Sc2Ba3N4 [#15]
functional: DFT (r2SCAN)
E_form: -1.17 eV per atom

SnHg2Sc [#139]
functional: r2SCAN+rVV10
E_form: -0.27 eV per atom

NiV3Sb5 [#69]
functional: r2SCAN+rVV10
E_form: -0.17 eV per atom

CsK4BaMg8Ga8(NO)F48·2H2O [#1]
functional: DFT (r2SCAN)
E_form: -3.06 eV per atom

CoSrO2F [#11]
functional: r2SCAN+U
E_form: -2.52 eV per atom

CoCdS2 [#160]
functional: DFT (r2SCAN)
E_form: -0.59 eV per atom

TiFe2Si [#63]
functional: DFT (r2SCAN)
E_form: -0.42 eV per atom

Pt3Co13 [#160]
functional: DFT (r2SCAN)
E_form: -0.05 eV per atom

ZrCo2Ag [P4/mmm]
functional: DFT (r2SCAN)
E_form: 0.12 eV per atom

Pt2AgS3 [#12]
functional: DFT (r2SCAN)
E_form: -0.39 eV per atom

Al2NiGeO6 [#146]
functional: r2SCAN+U
E_form: -2.50 eV per atom

CuFeO2 [Pca21]
functional: r2SCAN+U
E_form: -1.15 eV per atom
expt.: CuFeO2 (R-3m): formation enthalpy -127.3 kcal/mol (single crystal, 298 K)

Co2GeTe5 [#10]
functional: r2SCAN+rVV10
E_form: -0.06 eV per atom

PdRu3 [#164]
functional: DFT (r2SCAN)
E_form: 0.01 eV per atom

AlC3N5 [#19]
functional: r2SCAN+rVV10
E_form: -0.31 eV per atom

Sn6TlCo2La3 [#65]
functional: DFT (r2SCAN)
E_form: -0.53 eV per atom

Mo2Ba3O8 [#5]
functional: r2SCAN+U
E_form: -2.65 eV per atom

AlHf3N5 [C2/m]
functional: DFT (r2SCAN)
E_form: -1.80 eV per atom

Ti3LaBa2H3O6 [#164]
functional: DFT (r2SCAN)
E_form: -2.43 eV per atom

In2Sn3Si2 [P-1]
functional: DFT (r2SCAN)
E_form: 0.08 eV per atom

Mo2SrO4 [#2]
functional: DFT (r2SCAN)
E_form: -2.31 eV per atom

IrFeNd2O6 [#14]
functional: DFT (r2SCAN)
E_form: -2.48 eV per atom

beta-SnSe [Cmcm]
functional: vdW-DF3-opt2
E_form: -0.46 eV per atom
expt.: formation enthalpy -94.5 kJ/mol (β, 298 K)

Ga3CuO6 [#33]
functional: DFT (r2SCAN)
E_form: -1.68 eV per atom

MnAg4O3S [#1]
functional: r2SCAN+rVV10
E_form: -0.90 eV per atom

TiNbMn4 [P63mc]
functional: DFT (r2SCAN)
E_form: -0.09 eV per atom

Ni4Ta2Ca [#139]
functional: DFT (r2SCAN)
E_form: -0.21 eV per atom

Fe5Sn [P-3m1]
functional: DFT (r2SCAN)
E_form: 0.05 eV per atom

YMo2N5 [Cmcm]
functional: DFT (r2SCAN)
E_form: -0.70 eV per atom

Nb3Pd4C3 [P4/nmm]
functional: DFT (r2SCAN)
E_form: -0.36 eV per atom

AuCu4PO4 [#2]
functional: r2SCAN+rVV10
E_form: -1.08 eV per atom

RhSF [#12]
functional: DFT (r2SCAN)
E_form: -1.17 eV per atom